{"compound": "PdCoO2/Si(111) contact", "method": "r2SCAN with HSE06 band edges", "remark": "this method failed a lab check: a barrier's change between two nitrides or other such compounds on Si or Ge", "ΦBn [eV]": 0.207, "ΦBp [eV]": 0.912}
{"compound": "Ni(111)/ilmenite-type MgTiO3(10−14)", "method": "r2SCAN+rVV10 with HSE06 band edges", "ΦBn [eV]": 1.24}
{"compound": "fcc Pt(100) on a rhombohedral NaRhO2(10-14) substrate", "method": "r2SCAN+rVV10 with HSE06 band edges", "remark": "this method failed a lab check: a barrier's change between two metals on one substrate", "ΦBn [eV]": 2.08, "ΦBp [eV]": 1.16}
{"compound": "fcc Ni(111) on a rock-salt MgO(100) substrate", "method": "r2SCAN+rVV10 with HSE06 band edges", "remark": "this method failed a lab check: a barrier's change between two metals on one substrate", "ΦBn [eV]": 3.28, "ΦBp [eV]": 3.42}
{"compound": "YSi/Ge(110) contact", "method": "r2SCAN with HSE06 band edges", "ΦBn [eV]": 0.436, "ΦBp [eV]": 0.217}
{"compound": "Y5Ge3/Si(111) contact", "method": "r2SCAN with HSE06 band edges", "ΦBn [eV]": 0.335, "ΦBp [eV]": 0.784}
{"compound": "Pb(111)/ML MoSe2", "method": "r2SCAN+rVV10 with HSE06 band edges", "remark": "this method failed a lab check: a barrier's change between two contacts, against spectra", "ΦBn [eV]": 0.452, "ΦBp [eV]": 1.35}
{"compound": "cubic TaN(100) on an orthorhombic AlO2H(100) substrate", "method": "r2SCAN+rVV10 with HSE06 band edges", "remark": "this method failed a lab check: a barrier's change between two metals on one substrate", "ΦBn [eV]": 2.53, "ΦBp [eV]": 5.32}
{"compound": "trigonal Ti3O(0001) on a zinc-blende AlSb(111)A substrate, fit 2", "method": "r2SCAN+rVV10 with HSE06 band edges", "remark": "this method failed a lab check: a barrier's change between two metals on one substrate", "ΦBn [eV]": 0.714, "ΦBp [eV]": 0.840}
{"compound": "P-3m1 PtSe2(0001) on F-43m BeTe(110)", "method": "r2SCAN+rVV10 with HSE06 band edges", "remark": "this method failed a lab check: a barrier's change between two metals on one substrate", "ΦBn [eV]": 1.62, "ΦBp [eV]": 0.759}
{"compound": "hexagonal Zr3Al3C5(0001) on a cubic CdF2(111) substrate", "method": "r2SCAN+rVV10 with HSE06 band edges", "remark": "this method failed a lab check: a barrier's change between two metals on one substrate", "ΦBn [eV]": 0.0471, "ΦBp [eV]": 5.18}
{"compound": "Mo(110)/M′-fergusonite-type YTaO4(010)", "method": "r2SCAN+rVV10 with HSE06 band edges", "ΦBn [eV]": 0.858}
{"compound": "rock-salt NdSb(100) on a cubic CaSe(100) substrate", "method": "r2SCAN+rVV10 with HSE06 band edges", "remark": "this method failed a lab check: a barrier's change between two metals on one substrate; 4f levels left out", "ΦBn [eV]": 1.32, "ΦBp [eV]": 1.53}
{"compound": "fcc Pt(111) on a tetragonal ZnF2(101) substrate", "method": "r2SCAN+rVV10 with HSE06 band edges", "remark": "this method failed a lab check: a barrier's change between two metals on one substrate", "ΦBn [eV]": 2.52, "ΦBp [eV]": 3.63}
{"compound": "In/CdSe(0001) contact", "method": "r2SCAN with HSE06 band edges", "remark": "this method failed a lab check: a barrier's change between two contacts on one III–V crystal; this method failed a lab check: a barrier's change between two nitrides or other such compounds on Si or Ge", "ΦBn [eV]": -0.0873, "ΦBp [eV]": 1.50}
{"compound": "bcc W(110) on an orthorhombic InVO4(001) substrate", "method": "r2SCAN+rVV10 with HSE06 band edges", "remark": "this method failed a lab check: a barrier's change between two metals on one substrate", "ΦBn [eV]": 0.608, "ΦBp [eV]": 4.04}
{"compound": "I-4 Zr3Te(100) on Fm-3m NaCl(100), fit 2", "method": "r2SCAN+rVV10 with HSE06 band edges", "remark": "this method failed a lab check: a barrier's change between two metals on one substrate", "ΦBn [eV]": 1.24, "ΦBp [eV]": 5.45}
{"compound": "trigonal TiSe2(0001) on a hexagonal GaS(0001) substrate", "method": "r2SCAN+rVV10 with HSE06 band edges", "remark": "this method failed a lab check: a barrier's change between two metals on one substrate", "ΦBn [eV]": 1.64, "ΦBp [eV]": 0.639}
{"compound": "fluorite-type NiSi2(111) on a hexagonal BeO(11-20) substrate", "method": "r2SCAN+rVV10 with HSE06 band edges", "remark": "this method failed a lab check: a barrier's change between two metals on one substrate", "ΦBn [eV]": 4.66, "ΦBp [eV]": 4.94}
{"compound": "Pm-3m TiRu(100) on P42/mnm ZnSb2O6(100)", "method": "r2SCAN+rVV10 with HSE06 band edges", "remark": "this method failed a lab check: a barrier's change between two metals on one substrate", "ΦBn [eV]": -0.748, "ΦBp [eV]": 3.56}
{"compound": "Na/AlGaAs2(001) contact", "method": "r2SCAN with HSE06 band edges", "remark": "this method failed a lab check: a barrier's change between two contacts on one III–V crystal; this method failed a lab check: a barrier's change between two nitrides or other such compounds on Si or Ge", "ΦBn [eV]": 0.966, "ΦBp [eV]": 0.773}
{"compound": "rhombohedral Ni3C(10-14) on a cubic Li3Sb(100) substrate, fit 3", "method": "r2SCAN+rVV10 with HSE06 band edges", "remark": "this method failed a lab check: a barrier's change between two metals on one substrate", "ΦBn [eV]": 0.732, "ΦBp [eV]": 0.297}
{"compound": "P63/mmc Ti(0001) on F-43m GaSb(111)A, fit 2", "method": "r2SCAN+rVV10 with HSE06 band edges", "remark": "this method failed a lab check: a barrier's change between two metals on one substrate", "ΦBn [eV]": 0.373, "ΦBp [eV]": 0.242}
{"compound": "Ga/Cd2SeTe(001) contact", "method": "r2SCAN with HSE06 band edges", "remark": "this method failed a lab check: a barrier's change between two contacts on one III–V crystal; this method failed a lab check: a barrier's change between two nitrides or other such compounds on Si or Ge", "ΦBn [eV]": -0.0877, "ΦBp [eV]": 1.18}
{"compound": "trigonal Ag2F(01-11) on a tetragonal ZnF2(100) substrate", "method": "r2SCAN+rVV10 with HSE06 band edges", "remark": "this method failed a lab check: a barrier's change between two metals on one substrate", "ΦBn [eV]": 1.44, "ΦBp [eV]": 4.72}
{"compound": "P63/mmc Ti(0001) on P42/nmc ZrO2(001)", "method": "r2SCAN+rVV10 with HSE06 band edges", "remark": "this method failed a lab check: a barrier's change between two metals on one substrate", "ΦBn [eV]": 0.633, "ΦBp [eV]": 5.06}
{"compound": "TiN(100)/ML WSSe (S side down)", "method": "r2SCAN+rVV10 with HSE06 band edges", "remark": "this method failed a lab check: a barrier's change between two contacts, against spectra", "ΦBn [eV]": 0.133, "ΦBp [eV]": 1.80}
{"compound": "Pm-3m FeCo(110) on C2/c NdB3O6(10-1)", "method": "r2SCAN+rVV10 with HSE06 band edges", "remark": "this method failed a lab check: a barrier's change between two metals on one substrate; 4f levels left out", "ΦBn [eV]": 3.66, "ΦBp [eV]": 3.79}
{"compound": "cubic TaIr3(110) on a cubic BAs(110) substrate", "method": "r2SCAN+rVV10 with HSE06 band edges", "remark": "this method failed a lab check: a barrier's change between two metals on one substrate", "ΦBn [eV]": 1.25, "ΦBp [eV]": 0.504}
{"compound": "fcc Al(111) on an orthorhombic AlGaN2(100) [wurtzite (11-20)] substrate", "method": "r2SCAN+rVV10 with HSE06 band edges", "remark": "this method failed a lab check: a barrier's change between two metals on one substrate", "ΦBn [eV]": 1.67, "ΦBp [eV]": 2.72}
{"compound": "CuZn(110)/ML InSe", "method": "r2SCAN+rVV10 with HSE06 band edges", "remark": "this method failed a lab check: a barrier's change between two contacts, against spectra", "ΦBn [eV]": 0.252, "ΦBp [eV]": 2.16}
{"compound": "fcc Ni(111) on a cubic CdF2(111) substrate", "method": "r2SCAN+rVV10 with HSE06 band edges", "remark": "this method failed a lab check: a barrier's change between two metals on one substrate", "ΦBn [eV]": 0.665, "ΦBp [eV]": 4.56}